First-principles data

* β-Si3N4 (space group P63/m), C on Si's site next to Ge on Si's site, charge -1, C1 symmetry: RPBE at r²SCAN's lattice (remark: the defect has a further local mode, which wasn't calculated) ⟨d(C–N)⟩ over 3 N neighbors of the defect C 1.439 Å